CSi3 [P-4m2]; DFT (r2SCAN); density of states within about 0.2 eV of the Fermi level 0.082 states/eV per atom
Cu2In [Cmcm], at 8 GPa; WC; density of states within about 0.2 eV of the Fermi level 0.266 states/eV per atom
Zr2TiAu [P4/mmm], keeping the Zr2TiCu lattice; SOGGA; density of states within about 0.2 eV of the Fermi level 0.780 states/eV per atom
MgYScAu2 [I-4m2]; hybrid DFT (HSE06); density of states within about 0.2 eV of the Fermi level 0.668 states/eV per atom
MgYIr2In2 [P-3m1]; HSE12s; density of states within about 0.2 eV of the Fermi level 0.335 states/eV per atom
CuAl [P42/mmc]; DFT (LDA) (remark: doubtful); density of states within about 0.2 eV of the Fermi level 0.251 states/eV per atom
SnTiGe2Te2 [P4mm], +1.2% uniaxial strain along [001]; rev-vdW-DF2; density of states within about 0.2 eV of the Fermi level 0.468 states/eV per atom; energy relative to the unstrained cell 0.706 meV/atom; uniaxial stress, positive in tension 0.787 GPa
FeAlGe [P4/nmm]; MS-PBEl; density of states within about 0.2 eV of the Fermi level 0.530 states/eV per atom